When Ba2Br2CN2 (C2/m, No. 12) is calculated with DFT (PBEsol), the VRH shear modulus G is 11.03 GPa, the Young's modulus (Voigt–Reuss–Hill average) is 30.05 GPa, the Hill-averaged Poisson ratio is 0.363, the polycrystalline longitudinal sound velocity is 3.423 km/s and the speed of sound (shear waves, polycrystal) is 1.589 km/s.
We ran r2SCAN meta-GGA on Cu incorporated on the Ta sublattice (Cu_Ta) in cubic Laves phase Cr2Ta (1 of 8 replaced) and found that its substitution energy E_sub is 1.70 eV.
We ran DFT (PBEsol) on the calcium palladium germanide CaPdGe (P21/c, No. 14) (remark: without LO-TO splitting) and found that its highest-frequency Γ mode without LO–TO splitting is 249 cm⁻¹.
We ran r2SCAN+SOC on the (100) surface of SrIrGe3 (I4mm) (11.1 Å film) and found that its mean density of states in a window of roughly ±0.2 eV centred on E_F is 0.411 states/eV per atom.
We ran r2SCAN+D3(BJ) on the aluminum selenide AlSe (R-3m, No. 166) and found that its cell length a is 3.753 Å, its c lattice constant is 24.58 Å, its ρ is 3.520 g/cm3, its ⟨d_NN⟩ is 2.447 Å and its average distance from Al to its 4 nearest neighbors is 2.475 Å.
When In substituting for Cd in Rb2CdSbH (P21/m) (1 in 6) is calculated with r2SCAN meta-GGA, the net spin magnetisation per cell is 1 μ_B and the highest spin moment of any atom is 0.058 μ_B.
We ran rev-vdW-DF2 on ClTaTe4 (C2/c, No. 15) and found that its calculated electronic band gap is 0.20 eV.
We ran PBEsol+DMFT on the (10-10) surface of HfRhGe (P-62m) (5.7 Å film) and found that its max. long-lived d moment (PM state) is 0.093 μ_B, its largest unscreened (instantaneous) d-shell local moment is 1.255 μ_B and its m*/m_band is 1.063.
When a 2D form of MoSSe (Pnnm, No. 58) (1 layer thick) is calculated with r2SCAN+D3(BJ), the direction-averaged hole mass m_h (harmonic mean) is 0.572 m0.
When the barium magnesium oxide BaMg2O3 (Immm, No. 71) is calculated with r2SCAN meta-GGA, the calculated largest gap near E_F is 3.746 eV and the calculated electronic gap between occupied and empty levels is 3.746 eV.
We ran r2SCAN meta-GGA on the (10-10) surface of Rb2NaRhBr6 (P-3m1) (12.7 Å film) and found that its surface formation energy is 0.11 J/m^2.
When a neutral interstitial B atom (B_i) in lanthanum platinum arsenide LaPtAs (P63/mmc, No. 194) (24-site supercell) is calculated with r2SCAN meta-GGA, the mean density of states in a window of roughly ±0.4 eV centred on E_F is 0.301 states/eV per atom.
We ran DFT-LDA on the Ni-In compound Ni3In (Pm-3m, No. 221) and found that its mean density of states in a window of roughly ±0.4 eV centred on E_F is 1.354 states/eV per atom.
We ran r2SCAN meta-GGA on the (110) surface plane of iron aluminum silicide Fe4Al3Si (P4/mmm, No. 123) (thickness t = 4.0 Å) (remark: doubtful: it includes the strain energy of another functional's geometry) and found that its surface formation energy is 1.59 J/m^2.
We ran r2SCAN meta-GGA on the Nb-Ta-Mo-W compound Nb2TaMo3W3 (Cm, No. 8) and found that its heat of formation is -0.09 eV/atom.
When Hf incorporated on the Sc sublattice (Hf_Sc) in scandium platinum germanide Sc2Pt5Ge (Pbam, No. 55) (1 of 8 replaced) is calculated with DFT (PBEsol), the substitution energy E_sub is 0.60 eV.
We ran r2SCAN meta-GGA on In substituting for Sn (site 1 of 3) in Bi2Sn3As6 (Cm) (1 in 9) (remark: doubtful: it includes the strain energy of another functional's geometry) and found that its substitution energy E_sub is -0.29 eV.
We ran DFT-LDA on AgGaSTe (010) (Cc, No. 9) (thickness t = 12.7 Å) and found that its conduction band minimum below the vacuum level is 4.40 eV.
We ran r2SCAN meta-GGA on Ag3O8P2Sc (C2/m, No. 12) (remark: doubtful) and found that its direction-averaged hole mass m_h (harmonic mean) is 4.002 m0.
When a neutral C vacancy (site 2 of 2) in Ti6RuAlC4 (P-6m2) (48-atom cell) is calculated with DFT (PBEsol), the mean density of states in a window of roughly ±0.4 eV centred on E_F is 0.429 states/eV per atom.
We ran HISS+SOC on the (10-10) surface plane of zinc lead fluoride ZnPbF6 (R-3, No. 148) (thickness t = 7.6 Å) and found that its calculated electronic band gap is 3.35 eV.
When the Ba-Y-Ag-Bi compound Ba2YAg3Bi4 (P-4m2, No. 115) is calculated with HSE03, the mean density of states in a window of roughly ±0.4 eV centred on E_F is 0.368 states/eV per atom.
We ran r2SCAN meta-GGA on Tl substituting for Al in Zr3In2Al (P4/mmm) (1 in 4) and found that its substitution energy E_sub is 0.86 eV.
We ran DFT (PBEsol) on neutral antisite Pd on the Au sublattice (Pd_Au) in Pt-Pd-Au compound PtPd3Au2 (P4/mmm, No. 123) (24-site supercell) and found that its mean density of states in a window of roughly ±0.4 eV centred on E_F is 1.196 states/eV per atom.